compound, symmetry, case, method, remark, maximum zone-center phonon frequency (no LO-TO splitting) [1/cm]
monoclinic Rb4HClBr2, P2/m, -, r2SCAN, without LO-TO splitting, 461
CsRb2Ir3S6, Cm, "+2% biaxial strain in the (001) plane, other dimensions held", PBEsol, without LO-TO splitting, 359
cubic Ta2WRh, Fm-3m, -, r2SCAN, without LO-TO splitting, 192
rhombohedral VRuCoSi3, R3m, -, SevenNet-0 (machine-learned potential), without LO-TO splitting, 314
YSi2, P6/mmm, -, MACE-MPA-0 (machine-learned potential), without LO-TO splitting, 363
monoclinic Ge2SSeTe2, Pm, -, r2SCAN+rVV10, without LO-TO splitting, 296
Cu2GeS2Te, Imm2, +2% uniaxial strain along [010], r2SCAN, without LO-TO splitting, 355
tetragonal BaRh2Sb2, I4/mmm, -, HISS, without LO-TO splitting, 236
Hf2MoIn, P4/mmm, at 4 GPa, HSE06, without LO-TO splitting, 213
tetragonal ZrNbAs, I4/mmm, "+1.6% biaxial strain in the (001) plane, other dimensions held", PBEsol, without LO-TO splitting, 267
tetragonal HfS, I4_1md, -1% biaxial strain in the (001) plane, PBEsol, without LO-TO splitting, 363
orthorhombic ScPdAg, Cmcm, +3% shear strain between [010] and [100], PBEsol, without LO-TO splitting, 249
orthorhombic Cd2Zn2S3Se, Cmm2, -, MACE-MPA-0 (machine-learned potential), without LO-TO splitting, 273
V5Ru, Cmmm, +1.5% biaxial strain in the (100) plane, r2SCAN, without LO-TO splitting, 296
cubic TaNiSi, F-43m, at 20 GPa, HSE12s, without LO-TO splitting, 364
cubic TaW2Mo, F-43m, -, PET-OMAD-S (machine-learned potential), without LO-TO splitting, 222